Computed values

According to PET-OMat-S (machine-learned potential), PdPtSi<sub>2</sub> (R3m) has a formation enthalpy of -0.33 eV atom⁻¹.

According to WC, BCCu<sub>2</sub>In<sub>2</sub>Rh<sub>4</sub> (I4/mmm) has a mean density of states in a window of roughly ±0.2 eV centred on E<sub>F</sub> of 0.346 states/eV per atom.

At the HSE06+D3 level, C<sub>18</sub>H<sub>16</sub>Cl<sub>2</sub>N<sub>4</sub>Pd (P-1) (at 1 GPa) shows a distance from Cl to its farthest first-shell neighbor of 2.293 Å and a relative change in volume ΔV/V<sub>0</sub> of -6.598 %.

According to SCAN, CoNi (R-3m) has a mean density of states in a window of roughly ±0.2 eV centred on E<sub>F</sub> of 1.020 states/eV per atom, a mean Fermi velocity ⟨v<sub>F</sub>⟩ of 3.787 10⁵ m/s, a spin polarisation near the Fermi level of -73.91 % and a largest on-site spin moment of 1.912 μB. As measured, CoNi (Fm-3m) has an ordered moment of 1.8 μB (for Co, neutron diffraction).

At the DFT-PBEsol level, Bi<sub>2</sub>Cs<sub>2</sub>Lu<sub>2</sub>S (I4/mmm) shows an atomic volume of 36.4 A^3/atom.

According to mBEEF, CoO<sub>2</sub>Sr<sub>2</sub>Te<sub>2</sub>Zn (P3m1) has a largest on-site spin moment of 2.403 μB.

At the r2SCAN50 level, AlBiHK (P3m1) shows a calculated minimum vertical band gap of 3.590 eV.

According to r2SCAN+D3(BJ), Mo<sub>2</sub>S<sub>7</sub>TeW<sub>2</sub> (P3m1) has a calculated minimum vertical band gap of 1.096 eV.